Computed values

Calculations on the gas-phase dissociative electron attachment e⁻ + ReO2H → ReO2 + H⁻ with B2GP-PLYP-D3(BJ)//ωB97X-D3(BJ) (remark: not checked against measurements; a ground state's spin is unsure) yield a thermodynamic threshold (T = 0 K) of 2.75 eV.
Calculations on the gas-phase dissociative ionization e⁻ + TiCp2Cl → TiCp2⁺ + Cl + 2 e⁻ with B2GP-PLYP-D3(BJ)//ωB97X-D3(BJ) (remark: not checked against measurements) yield a thermodynamic threshold (T = 0 K) of 10.09 eV.
Calculations on dissociative electron ionisation of an isolated RuCl3Br molecule into RuCl2Br⁺, atomic chlorine and 2 outgoing electrons with CCSD(T)//ωB97X-D3(BJ) (remark: not checked against measurements; some of this molecule's thresholds have a large triples correction; a ground state's spin is unsure) yield a thermodynamic threshold (T = 0 K) of 11.76 eV.
With PBE0-D3(BJ)//ωB97X-D3(BJ), we obtain for the gas-phase ion-pair formation e⁻ + Sn(vinyl) → Sn⁺ + C2H3⁻ + e⁻ (remark: not checked against measurements) a thermodynamic threshold (T = 0 K) of 9.24 eV.
With ωB97M-V//ωB97X-D3(BJ), we obtain for the gas-phase dissociative ionization e⁻ + BH2(OEt) → BH2⁺ + OEt + 2 e⁻ (remark: not checked against measurements; a structure keeps a stray imaginary mode) a thermodynamic threshold (T = 0 K) of 14.15 eV.
With B2GP-PLYP-D3(BJ)//ωB97X-D3(BJ), we obtain for the gas-phase dissociative ionization e⁻ + SiMe3(OAc) → SiMe3⁺ + OAc + 2 e⁻ (remark: not checked against measurements) a thermodynamic threshold (T = 0 K) of 11.40 eV.
Calculations on dissociative electron ionisation of an isolated TiClBr2 molecule into TiBr2⁺, atomic chlorine and 2 outgoing electrons with r2SCAN-D4//ωB97X-D3(BJ) (remark: not checked against measurements) yield a thermodynamic threshold (T = 0 K) of 12.46 eV.
With PBE0-D3(BJ)//ωB97X-D3(BJ), we obtain for dissociative ionization of gaseous MoH2Cl4 into MoHCl4 + H⁺ + 2 e⁻ by electron impact (remark: not checked against measurements; the neutral has a lower form) a thermodynamic threshold (T = 0 K) of 15.04 eV.